DFT results

HSE gives a Ge dangling bond (backed by three Ge) near the interface of nitrided GeO2 on Ge(001) (0.9 Å into the Ge from interface 2) (remark: one site in one model; this method failed its lab check on Si and SiC) an effective correlation energy U_eff at charge state 0 of 0.40 eV.